{"formula": "ordered Hf₀.₅Zr₀.₅O₂", "sg": "Pc, monoclinic", "case": "vacancy on the oxygen sublattice, polar orthorhombic phase, Hf and Zr in alternate (001) planes, charge +1, spin 1/2, on the O site with 1 Hf and 2 Zr at a mean 2.11 Å, about C1 symmetry, nucleus: Zr with 6 O at 2.01 to 2.25 Å, 3.94 Å from the atom with the most spin", "xc": "HSE06", "remark": "the isotropic part is numerically unsure by about 3 MHz; the isotropic part lacks core polarization", "⁹¹Zr isotropic hyperfine coupling constant [MHz]": -28.2}
{"formula": "baddeleyite (ZrO₂)", "case": "carbon dopant on an oxygen site, charge -1, spin 1/2, on the O site with 4 Zr at a mean 2.21 Å, about C1 symmetry, nucleus: Zr with 6 O at 2.07 to 2.32 Å and 1 C at 2.19 Å, 2.19 Å from the atom with the most spin", "xc": "DD-PBE0 on HSE06 geometries", "remark": "this charge is never the stable one; the isotropic part is numerically unsure by about 3 MHz; the isotropic part lacks core polarization", "⁹¹Zr isotropic hyperfine coupling constant [MHz]": -36.0}